orthorhombic ZnBaO<sub>2</sub> in Cmcm | r²SCAN+rVV10 | modulus of rigidity 50 GPa | Young's modulus (Y) 130 GPa
α-Co<sub>2</sub>Si | PBEsol | modulus of rigidity 121 GPa | Young's modulus (Y) 314 GPa [lab value: Young's modulus = 150 GPa]
orthorhombic Si<sub>2</sub>Te in Cmcm | r²SCAN+rVV10 | modulus of rigidity 22 GPa | Young's modulus (Y) 54 GPa
LaTiGe3 in P63/mmc | r2SCAN | modulus of rigidity 68 GPa | Young's modulus (Y) 164 GPa
HfZrTc2 in Fm-3m | r²SCAN+rVV10 | modulus of rigidity 78 GPa | Young's modulus (Y) 207 GPa
orthorhombic GaPd<sub>4</sub>Si in Pnma | r2SCAN | modulus of rigidity 44 GPa | Young's modulus (Y) 121 GPa
monoclinic In<sub>3</sub>Ag<sub>8</sub> in P2<sub>1</sub>/m | r2SCAN | modulus of rigidity 26 GPa | Young's modulus (Y) 70 GPa
monoclinic Be<sub>2</sub>Zr<sub>3</sub>B<sub>4</sub> in C2/m | r2SCAN | modulus of rigidity 182 GPa | Young's modulus (Y) 417 GPa
orthorhombic GaNiSm in Pnma | r2SCAN | modulus of rigidity 24 GPa | Young's modulus (Y) 65 GPa
monoclinic V<sub>6</sub>O<sub>13</sub> in C2/m | r2SCAN | modulus of rigidity 74 GPa | Young's modulus (Y) 196 GPa
triclinic Al<sub>4</sub>Cu<sub>3</sub>AgSe<sub>8</sub> in P1 | r²SCAN+rVV10 | modulus of rigidity 27 GPa | Young's modulus (Y) 72 GPa
MgScCrS4 in Imma | r2SCAN | modulus of rigidity 31 GPa | Young's modulus (Y) 82 GPa
monoclinic Ga<sub>3</sub>Pd<sub>4</sub>Sm<sub>2</sub> in C2/m | r2SCAN | modulus of rigidity 22 GPa | Young's modulus (Y) 61 GPa
hexagonal Hf<sub>2</sub>ScB<sub>6</sub> in P6/mmm | r2SCAN | modulus of rigidity 244 GPa | Young's modulus (Y) 544 GPa
monoclinic Mo<sub>3</sub>Y<sub>2</sub>O<sub>12</sub> in C2/c | r²SCAN+U | modulus of rigidity 36 GPa | Young's modulus (Y) 94 GPa
orthorhombic In<sub>9</sub>Cu<sub>4</sub>Ca<sub>11</sub> in Cmmm | r²SCAN+rVV10 | modulus of rigidity 26 GPa | Young's modulus (Y) 65 GPa